Computed values

## PbGe2Si5 (Pmm2)
GGA-PBEsol results
remark: without LO-TO splitting
highest-frequency Γ mode without LO–TO splitting: 457 cm-1

## BeOsSi (I4mm)
SevenNet-l3i5+D3(BJ) (machine-learned potential) results
remark: without LO-TO splitting
highest-frequency Γ mode without LO–TO splitting: 549 cm-1

## VRhCoPd (Pmmm)
GGA-PBEsol results
remark: doubtful; without LO-TO splitting
highest-frequency Γ mode without LO–TO splitting: 246 cm-1

## VRuFeIn (F-43m)
HSE results
remark: without LO-TO splitting
highest-frequency Γ mode without LO–TO splitting: 261 cm-1

## Pt8Cu (I4/mmm)
EAM (force field) results
remark: without LO-TO splitting
highest-frequency Γ mode without LO–TO splitting: 184 cm-1

## Sc4Ru3Pd (Cmmm)
PET-OMat-S (machine-learned potential) results
remark: without LO-TO splitting
highest-frequency Γ mode without LO–TO splitting: 301 cm-1

## Co7Ni2 (P-31m)
MACE-MPA-0 (machine-learned potential) results
remark: without LO-TO splitting
highest-frequency Γ mode without LO–TO splitting: 236 cm-1

## Co6TaSi4 (P-6m2)
PET-OMat-S (machine-learned potential) results
remark: without LO-TO splitting
highest-frequency Γ mode without LO–TO splitting: 456 cm-1

## HfTi2V2N5 (R3m)
SevenNet-l3i5 (machine-learned potential) results
remark: without LO-TO splitting
highest-frequency Γ mode without LO–TO splitting: 598 cm-1

## MnWCr10 (P-1)
PET-OMat-S (machine-learned potential) results
remark: without LO-TO splitting
highest-frequency Γ mode without LO–TO splitting: 340 cm-1

## In3Al2P4As (R3m)
GFN1-xTB (tight binding) results
remark: without LO-TO splitting
highest-frequency Γ mode without LO–TO splitting: 389 cm-1

## ThFe2Si2 (I4/mmm), -3.6% uniaxial strain along [100], other dimensions held
r²SCAN results
remark: without LO-TO splitting
highest-frequency Γ mode without LO–TO splitting: 453 cm-1

## TaIr (Pnma)
GGA-PBEsol results
remark: without LO-TO splitting
highest-frequency Γ mode without LO–TO splitting: 194 cm-1

## HgMn3Se3Te (P3m1)
PET-OMat-S (machine-learned potential) results
remark: not the ground state; without LO-TO splitting
highest-frequency Γ mode without LO–TO splitting: 203 cm-1

## CuZr (Pm-3m), +4.5% uniaxial deformation along [111], cell otherwise fixed
MACE-MPA-0 (machine-learned potential) results
remark: without LO-TO splitting
highest-frequency Γ mode without LO–TO splitting: 121 cm-1

## Mn4Co2SnSi (P-4m2)
PET-OMat-S (machine-learned potential) results
remark: without LO-TO splitting
highest-frequency Γ mode without LO–TO splitting: 327 cm-1

## ZrTaSiGe (Pmmm)
MACE-MPA-0 (machine-learned potential) results
remark: without LO-TO splitting
highest-frequency Γ mode without LO–TO splitting: 280 cm-1

## CsIBr2 (P63/mmc)
r²SCAN results
remark: without LO-TO splitting
highest-frequency Γ mode without LO–TO splitting: 203 cm-1

## La6Co2Mn (P-31m)
SevenNet-0 (machine-learned potential) results
remark: without LO-TO splitting
highest-frequency Γ mode without LO–TO splitting: 138 cm-1

## SbAl3N4 (Cm)
PET-OMat-S (machine-learned potential) results
remark: without LO-TO splitting
highest-frequency Γ mode without LO–TO splitting: 876 cm-1

## C18H19Br2FeN6O3S2 (Cc)
rVV10 results
remark: without LO-TO splitting
highest-frequency Γ mode without LO–TO splitting: 3484 cm-1

## V7Ir (Im-3m)
HSE results
remark: without LO-TO splitting
highest-frequency Γ mode without LO–TO splitting: 314 cm-1

## Ca2LaPt2PdGe3 (Amm2)
r²SCAN results
remark: without LO-TO splitting
highest-frequency Γ mode without LO–TO splitting: 237 cm-1

## Rb2NaCoH6 (P-3m1)
SevenNet-0 (machine-learned potential) results
remark: without LO-TO splitting
highest-frequency Γ mode without LO–TO splitting: 1731 cm-1